Simulation summary

Crystal  System  Method  Remark  ¹⁷O quadrupole coupling C_Q (eQV_zz/h) [MHz]
a-InGaZnO4 (cooling rate 3 K/ps)  O atom (bonded to 1 In and 2 Ga; 2.92 Å from the defect) at an O vacancy holding two H (charge +2; as one H on metal and a hydroxyl; the missing O was bonded to 1 In, 1 Ga and 1 Zn; nearest metals In at 2.0 Å, Ga at 2.0 Å, Zn at 2.5 Å, Zn at 2.9 Å and Ga at 2.9 Å)  LAK on r²SCAN geometries  such values missed their lab check; a learned potential made the glass  4.68